First-principles data

When indium monotelluride [P6₃/mmc] is calculated with r2SCAN+rVV10, the theoretical Kane energy of the transition across the least direct gap is 2.86 eV.

When Na2SnI4 [C2/m] (gap: HSE06, wavelength: 589, thickness: 500) is calculated with r2SCAN, the theoretical Kane energy of the transition across the least direct gap is 2.97 eV.

We ran r2SCAN+rVV10 on Li₄Mg₂ON₂ [R3m] and found that its theoretical Kane energy of the transition across the least direct gap is 0.88 eV.

When AgLaOTe [P4/nmm] is calculated with r2SCAN, the theoretical Kane energy of the transition across the least direct gap is 3.62 eV and the theoretical height of the onset of absorption above the band gap is 0.10 eV.

When foordite tin niobate is calculated with r2SCAN+rVV10, the theoretical Kane energy of the transition across the least direct gap is 0.34 eV.

When γ-Si3N4 [Fd-3m] (gap: HSE06, wavelength: 589, thickness: 500) is calculated with r2SCAN, the theoretical Kane energy of the transition across the least direct gap is 0.01 eV.

We ran r2SCAN on Ba₃Sc₂O₅Te [P4/mmm] and found that its theoretical Kane energy of the transition across the least direct gap is 0.27 eV.

When LuAs2P3 [P21/m] (gap: G0W0, wavelength: 1064, thickness: 500) is calculated with r2SCAN, the theoretical Kane energy of the transition across the least direct gap is 0.37 eV.

We ran r2SCAN on BiScKr₂F₆ [Fm3̄m] (gap: HSE06, wavelength: 193, thickness: 500) and found that its theoretical Kane energy of the transition across the least direct gap is 5.38 eV.

We ran r2SCAN on LuGaF₆ [R3̄] (gap: HSE06, wavelength: 589, thickness: 500) and found that its theoretical Kane energy of the transition across the least direct gap is 1.61 eV.

When NaAs [P2₁2₁2₁] is calculated with r2SCAN, the theoretical Kane energy of the transition across the least direct gap is 1.01 eV.

When GeAs [P2/m] is calculated with r2SCAN, the theoretical Kane energy of the transition across the least direct gap is 1.90 eV and the theoretical height of the onset of absorption above the band gap is 0.66 eV.

We ran r2SCAN+rVV10 on Na₂SnP₂ [Cmc2₁] and found that its theoretical Kane energy of the transition across the least direct gap is 0.00 eV and its theoretical height of the onset of absorption above the band gap is 0.42 eV.

When Li₃Cu₃Nb₂S₈ [I2₁3] is calculated with r2SCAN, the theoretical Kane energy of the transition across the least direct gap is 0.03 eV.

We ran r2SCAN+rVV10 on Cs₂P₃ [Fmmm] and found that its theoretical Kane energy of the transition across the least direct gap is 0.03 eV and its theoretical height of the onset of absorption above the band gap is 0.40 eV.

When magnesium germanium phosphide [I4̄2d] is calculated with r2SCAN, the theoretical Kane energy of the transition across the least direct gap is 0.00 eV and the theoretical height of the onset of absorption above the band gap is 0.67 eV.

We ran r2SCAN on As2P2S4 [P21/c] and found that its theoretical Kane energy of the transition across the least direct gap is 0.10 eV.

We ran r2SCAN on CuHgSeCl [Pbam] and found that its theoretical Kane energy of the transition across the least direct gap is 0.00 eV.

When Nb₂O₂Cl₃F [C2] is calculated with r2SCAN+rVV10, the theoretical Kane energy of the transition across the least direct gap is 0.02 eV.

We ran r2SCAN+rVV10 on K₂Na₂SrP₂ [R3̄m] and found that its theoretical Kane energy of the transition across the least direct gap is 3.56 eV.

When Sr₃SbAs [R3̄] is calculated with r2SCAN, the theoretical Kane energy of the transition across the least direct gap is 2.28 eV and the theoretical height of the onset of absorption above the band gap is 0.19 eV.

When rhombohedral indium(III) oxide is calculated with r2SCAN, the theoretical Kane energy of the transition across the least direct gap is 0.00 eV.

When potassium tellurite [P3̄] is calculated with r2SCAN, the theoretical Kane energy of the transition across the least direct gap is 0.70 eV.

We ran r2SCAN+D4 on GeS [Imm2] and found that its theoretical Kane energy of the transition across the least direct gap is 0.04 eV.

When LiGeBr₃ [R3̄] (gap: G0W0, wavelength: 589, thickness: 500) is calculated with r2SCAN+rVV10, the theoretical Kane energy of the transition across the least direct gap is 1.02 eV.

We ran r2SCAN+rVV10 on niobium oxide dichloride [Pmn2₁] and found that its theoretical Kane energy of the transition across the least direct gap is 0.01 eV.

We ran r2SCAN on niobium(V) oxide [P4₁2₁2] and found that its theoretical Kane energy of the transition across the least direct gap is 0.04 eV.

When SnSbSF3 [Pm] is calculated with r2SCAN, the theoretical Kane energy of the transition across the least direct gap is 0.77 eV.

When AsSeI [P2₁/c] is calculated with r2SCAN+rVV10, the theoretical Kane energy of the transition across the least direct gap is 0.56 eV and the theoretical height of the onset of absorption above the band gap is 0.11 eV.

We ran r2SCAN on tin monosulfide [P2₁/m] (gap: HSE06, wavelength: 589, thickness: 500) and found that its theoretical Kane energy of the transition across the least direct gap is 1.48 eV.

When HgGaAsS [R3m] is calculated with r2SCAN, the theoretical Kane energy of the transition across the least direct gap is 6.47 eV.

We ran r2SCAN+rVV10 on TlCuThTe₃ [Cmcm] (gap: HSE06, wavelength: 589, thickness: 500) and found that its theoretical Kane energy of the transition across the least direct gap is 0.13 eV.